Formula	Case	Theory	Remark	Quadrupole coupling C_Q of ⁶⁷Zn [MHz]	Field-gradient asymmetry η
amorphous InGaZnO4 (cooled at 270 K/ps)	Zn atom (bonded to 3 O; to 4 O without the defect; 1.83 Å from the defect) at an O vacancy (charge 0; the missing O was bonded to 1 In, 1 Ga and 2 Zn; nearest metals Zn at 1.8 Å, Ga at 1.9 Å, In at 2.0 Å, Zn at 2.5 Å and Zn at 3.7 Å)	r2SCAN	such values missed their lab check; a learned potential made the glass	-19.2	0.61